r²SCAN+U predicts that h-DyMnO3 has an average net Bader charge per Dy atom of 2.20 e, an average net Bader charge per Mn atom of 1.79 e and an average net Bader charge per O atom of -1.33 e. r²SCAN predicts that calcium zirconium nitride (CaZr4N5) (space group Immm) has an average net Bader charge per Ca atom of 1.37 e, an average net Bader charge per Zr atom of 2.07 e and an average net Bader charge per N atom of -1.93 e. r²SCAN gives niobium iron phosphide (NbFeP2) (space group Pnma) an average net Bader charge per Nb atom of 1.35 e, an average net Bader charge per Fe atom of 0.41 e and an average net Bader charge per P atom of -0.88 e. r²SCAN gives strontium rhodium silicide (SrRh4Si3) (space group P4/mmm) an average net Bader charge per Sr atom of 1.37 e, an average net Bader charge per Rh atom of -0.84 e and an average net Bader charge per Si atom of 0.66 e. r²SCAN predicts that scheelite-type KTcO4 has an average net Bader charge per K atom of 0.90 e, an average net Bader charge per Tc atom of 2.62 e and an average net Bader charge per O atom of -0.88 e. r²SCAN predicts that sodium barium bismuth oxide (NaBa3BiO6) (space group R-3c) has an average net Bader charge per Na atom of 0.86 e, an average net Bader charge per Ba atom of 1.56 e, an average net Bader charge per Bi atom of 2.45 e and an average net Bader charge per O atom of -1.33 e. r²SCAN+U predicts that lead copper plutonium oxide (Pb2CuPuO8) (space group C2/m) has an average net Bader charge per Pb atom of 2.14 e, an average net Bader charge per Cu atom of 1.26 e, an average net Bader charge per Pu atom of 2.73 e and an average net Bader charge per O atom of -1.03 e. r²SCAN gives the La-Y-Ni compound LaY6Ni3 (space group Cmc21) an average net Bader charge per La atom of 0.54 e, an average net Bader charge per Y atom of 1.13 e and an average net Bader charge per Ni atom of -2.45 e. r²SCAN+rVV10 gives Er(NO3)3 (space group P21/c) an average net Bader charge per Er atom of 2.30 e, an average net Bader charge per N atom of 0.90 e and an average net Bader charge per O atom of -0.56 e. r²SCAN predicts that the Ba-Pd-Al compound Ba2PdAl3 (space group P63/mmc) has an average net Bader charge per Ba atom of 1.04 e, an average net Bader charge per Pd atom of -1.98 e and an average net Bader charge per Al atom of -0.04 e. r²SCAN+U gives sodium manganese chromium oxide (Na2MnCr2O6) (space group C2/m) an average net Bader charge per Na atom of 0.88 e, an average net Bader charge per Mn atom of 1.97 e, an average net Bader charge per Cr atom of 1.83 e and an average net Bader charge per O atom of -1.23 e. r²SCAN predicts that Sc4CSe2S (space group P2/m) has an average net Bader charge per Sc atom of 1.67 e, an average net Bader charge per C atom of -2.31 e, an average net Bader charge per Se atom of -1.40 e and an average net Bader charge per S atom of -1.59 e. r²SCAN predicts that Ti2Rh3 (space group I4/mmm) has an average net Bader charge per Ti atom of 1.51 e and an average net Bader charge per Rh atom of -1.01 e. r²SCAN+U gives strontium plutonium oxide (Sr5Pu3O12) (space group Amm2) an average net Bader charge per Sr atom of 1.60 e, an average net Bader charge per Pu atom of 2.46 e and an average net Bader charge per O atom of -1.28 e. r²SCAN+rVV10 predicts that CsCmPo2 (space group R-3m) has an average net Bader charge per Cs atom of 0.74 e, a mean net atomic charge of curium from Bader analysis of 1.59 e and an average net Bader charge per Po atom of -1.16 e. r²SCAN+rVV10 predicts that C24H28LiN8S4Sm (space group I-4) has an average net Bader charge per Li atom of 0.92 e, an average net Bader charge per Sm atom of 2.06 e, an average net Bader charge per C atom of 0.30 e, an average net Bader charge per N atom of -1.33 e, an average net Bader charge per H atom of 0.05 e and an average net Bader charge per S atom of -0.26 e.